Calculated properties

With HSE06 ΔSCF on r²SCAN geometries, we obtain for the germanium-nitrogen pair (Ge_C–N_C) in C (Fd-3m, no. 227) (charge -1, atom: Ge with 1 N at 1.71 Å and 3 C at 1.78 to 1.84 Å, part of the defect) (remark: such values missed their lab check) a core-level Ge 2p binding-energy shift (relative to Ge on C's site at charge 0) of -0.80 eV.